Calculated properties

vdW-DF2 gives a freestanding sheet of TiSSe (P3m1, No. 156) (4 layers) (remark: doubtful) a work function Φ of 5.7 eV.

PBEsol predicts that a (010)-oriented surface of orthorhombic nickel germanide (5.1 Å film) has a work function Φ of 4.6 eV.

Measurements on VO2 (P21/c) find a work function of 4.81 eV. HSE06 gives a (100)-oriented surface of vanadium dioxide(R) (11.3 Å film) (remark: doubtful: this k-mesh is coarse for a metal) a work function Φ of 6.1 eV.

LDA gives a V_Se[0] center in a sheet of PdSeO₃ (palladium selenite) (20-atom cell) (remark: doubtful) a work function Φ of 5.9 eV.